{"formula": "a-Al2O3/Os3Ru interface", "xc": "r2SCAN with HSE06 band edges", "remark": "a learned potential made the glass; doubtful", "hole barrier [eV]": 3.85}
{"formula": "hexagonal BN(0001)/rhombohedral GeSb2Te4(0001) interface", "xc": "r2SCAN+rVV10", "work of separation [J/m²]": 0.29, "shortest distance across [Å]": 3.66, "interface dipole [eV]": -0.28}
{"formula": "Fm-3m Ag(100) on P42/nmc ZrO2(001)", "xc": "r2SCAN+rVV10 with HSE06 band edges", "remark": "this method failed a lab check: a barrier's change between two metals on one substrate", "electron barrier [eV]": 0.99, "hole barrier [eV]": 4.70}
{"formula": "MAX-phase Ti2AlN(10-10)/B2 TiTc(110) interface", "xc": "r2SCAN+rVV10", "work of separation [J/m²]": 2.85, "shortest distance across [Å]": 2.28, "contact potential [eV]": -0.60}
{"formula": "cubic TiW(111) [bcc (111)]/rhombohedral KNdTe2(0001) interface", "xc": "r2SCAN+rVV10", "remark": "this method failed a lab check: work of separation", "work of separation [J/m²]": 1.03}
{"formula": "HfMo2 in contact with 6H-SiC(0001)", "xc": "r2SCAN with HSE06 band edges", "remark": "this method failed its lab check", "electron barrier [eV]": 0.73, "hole barrier [eV]": 2.18}
{"formula": "Pm-3m ScAl3(110) on I-42d CuAlTe2(110)", "xc": "r2SCAN+rVV10", "shortest distance across [Å]": 2.42, "interface dipole [eV]": -0.86}
{"formula": "film of Rh(111) on YPO4(100) (zircon structure)", "xc": "r2SCAN+rVV10 with HSE06 band edges", "electron barrier [eV]": 4.03}
{"formula": "a-HfO2/crystalline W3Cr interface, interfacial oxygen 7 nm⁻²", "xc": "DFT-r2SCAN", "remark": "a learned potential made the glass; this method failed its lab check", "effective work function [eV]": 4.504}
{"formula": "Te_Ge or Te_Si at the interface between Si and the Si0.75Ge0.25(001) substrate", "case": "areal density 1.66 × 10¹⁴ cm⁻²", "xc": "DFT-r2SCAN", "remark": "the alloy is an ordered stand-in", "segregation energy (from the interior of Si0.75Ge0.25) [eV]": -0.08, "segregation energy (from the interior of Si) [eV]": -0.01, "partition energy (inside Si less inside Si0.75Ge0.25) [eV]": -0.07}
{"formula": "tetragonal Ga2AsP(112) [zincblende (110)] on tetragonal CuAlSe2(110), coincidence cell 2", "xc": "r2SCAN+rVV10", "remark": "not checked against measurements", "valence offset (film less substrate) [eV]": 0.00, "conduction offset (film less substrate) [eV]": -0.13}
{"formula": "P-4m2 AlInAs2(112) [zincblende (110)] on P-4m2 AlGaAs2(112) [zincblende (110)], fit 2", "xc": "r2SCAN+rVV10", "work of separation [J/m²]": 1.75, "shortest distance across [Å]": 2.44, "interface dipole [eV]": -0.12}
{"formula": "tetragonal Ni3P(100)/orthorhombic ScGe(010) interface", "xc": "r2SCAN+rVV10", "work of separation [J/m²]": 3.00, "shortest distance across [Å]": 2.30, "contact potential [eV]": 1.93}
{"formula": "tetragonal AgInS2(110) on tetragonal ZnSiAs2(110)", "xc": "r2SCAN+rVV10 with dielectric-dependent hybrid r2SCAN band edges", "remark": "not checked against measurements", "valence offset (film less substrate) [eV]": -0.94, "conduction offset (film less substrate) [eV]": -0.96}
{"formula": "YAu in contact with F-terminated diamond(111)", "xc": "DFT-r2SCAN", "interface energy [J/m²]": -4.58}
{"formula": "film of Ir(001) on Ta3N5(011) (pseudobrookite structure)", "xc": "r2SCAN+rVV10", "spacing [Å]": 1.01}
{"formula": "a-HfO2/crystalline Ta3ZrN4 interface", "xc": "DFT-r2SCAN", "remark": "a learned potential made the glass; this method failed its lab check", "effective work function [eV]": 4.550}
{"formula": "LaC2 in contact with 3C-SiC(110)", "xc": "DFT-r2SCAN", "interface energy [J/m²]": 1.79}
{"formula": "film of Ta(110) on HfO2(100) (polar orthorhombic hafnia structure)", "xc": "r2SCAN+rVV10", "spacing [Å]": 1.39}
{"formula": "rock-salt ThP(100)/PbFCl-type BaHBr(001) interface", "xc": "r2SCAN+rVV10", "remark": "this method failed a lab check: work of separation", "work of separation [J/m²]": 0.39}
{"formula": "monolayer WTe2 stacked on monolayer ZrS2", "xc": "HSE06 with r2SCAN's spin-orbit shift", "remark": "unreliable, as it has next to no gap", "calculated lower sheet's gap [eV]": 1.981, "calculated upper sheet's gap [eV]": 1.139}
{"formula": "tetragonal Zr5Te4(110)/orthorhombic ZrGe2(001) interface", "xc": "r2SCAN+rVV10", "work of separation [J/m²]": 1.71, "shortest distance across [Å]": 2.74, "contact potential [eV]": -0.73}
{"formula": "tetragonal Zr2Ni(101)/β′-TaRu(110) interface", "xc": "r2SCAN+rVV10", "work of separation [J/m²]": 4.54, "shortest distance across [Å]": 2.53, "contact potential [eV]": -1.20}
{"formula": "monoclinic Al2O3(100)/fcc Ag(100) interface", "xc": "r2SCAN+rVV10", "remark": "an idealized interface; this method failed its lab check", "inverse interface capacitance with relaxed ions [m²/F]": 1.7, "added equivalent oxide thickness with relaxed ions [Å]": 0.6}
{"formula": "BaZrO3/LaGa0.25Y0.75O3 heterostructure on BaZrO3(001)", "xc": "a dielectric-dependent hybrid+SOC", "remark": "this method failed a lab check: barrier for electrons", "electron barrier from the first layer into the second [eV]": 1.312}
{"formula": "MoTeSe on Mo0.5W0.5Te2", "xc": "r2SCAN+rVV10", "binding energy [meV/Å²]": 17.54, "spacing [Å]": 3.673, "interface dipole [eV]": 0.117}
{"formula": "Ir(111) on CaTiO3(100) (orthorhombic perovskite structure)", "xc": "r2SCAN+rVV10", "spacing [Å]": 2.05}
{"formula": "I41/amd HfSiO4(101) on P-4m2 CdZnTe2(100) [zincblende (110)]", "xc": "r2SCAN+rVV10 with HSE06 band edges", "valence offset (film less substrate) [eV]": -2.84, "conduction offset (film less substrate) [eV]": 2.92}
{"formula": "InAs0.875Sb0.125/AlSb heterostructure on AlSb(001)", "xc": "HSE06+SOC", "electron barrier from the first layer into the second [eV]": 1.456, "hole barrier from the first layer into the second [eV]": -0.015, "calculated first layer's gap [eV]": 0.102, "calculated second layer's gap [eV]": 1.543}
{"formula": "In0.1875Al0.125Ga0.6875N/GaN heterostructure on GaN(10−10)", "xc": "HSE06+SOC", "electron barrier from the first layer into the second [eV]": 0.323, "calculated first layer's gap [eV]": 2.790, "calculated second layer's gap [eV]": 3.222}
{"formula": "α-Pt2Si(112)/tetragonal RbAgO(100) interface", "xc": "r2SCAN+rVV10", "remark": "this method failed a lab check: work of separation", "work of separation [J/m²]": 1.32}
{"formula": "cubic SrHg(110)/tetragonal HgCdTe2(100) [zincblende (110)] contact", "xc": "r2SCAN+rVV10 with HSE06 band edges", "remark": "this method failed a lab check: a barrier's change between two metals on one substrate", "electron barrier [eV]": -0.08, "hole barrier [eV]": 0.51}